Simulation summary

Calculations on the conversion of adsorbed AlH(CH3)2Cl and adsorbed Rh(CO)2 into adsorbed Al(CH3)2Cl and adsorbed RhH(CO)2 on Al/Rh-terminated RhAl(110) with harmonic transition-state theory on optB88-vdW//rev-vdW-DF2 (remark: the same calculation in rev-vdW-DF2 missed its lab check on barriers; the saddle has no imaginary mode on a rigid slab; the barrier may be far too high, as the path may not begin at the reactant's lowest pose) yield a common logarithm of the rate constant of the back reaction in s⁻¹ per site, at 300 °C and unit coverages of 8.1.
Calculations on the elementary step BH3* → BH2* + H* on O-covered Mo(110) with 10.7 preadsorbed O atoms per nm² (slab area 1.12 × 10⁻¹⁴ cm² per cell) with harmonic transition-state theory on r2SCAN+rVV10//rev-vdW-DF2 (remark: the same calculation in rev-vdW-DF2 missed its lab check on clean surfaces' barriers; the layer rearranges into a higher form than its reference, and a lower one may exist; the layer rearranges into a lower form than its reference; the layer has a lower arrangement that the search missed; the barrier may be far too high, as the path may not begin at the reactant's lowest pose; the barrier may be too low, as DFT didn't follow the whole path) yield a common logarithm of the rate constant of the back reaction in s⁻¹ per site, at 300 °C and unit coverages of 2.8.